Computed values

Ru in P6_3/mmc, #194, ordered alloy with scandium at a site fraction x = 1/16 on the ruthenium sublattice, neutral Ru15Sc supercell, space group P-6m2, uniaxial tension along [0001], all other stress components relaxed | RPBE | true stress at 13.7% elongation 28.0 GPa | true stress at 15% elongation 27.9 GPa | true stress at 17.5% elongation 27.3 GPa
tetragonal SiO2 in P4_12_12, #92, α-cristobalite structure, tension along [110] under uniaxial stress | RPBE (remark: past the peak, where the crystal may have given way; past the first instability in r2SCAN) | true stress at 50% elongation 41.7 GPa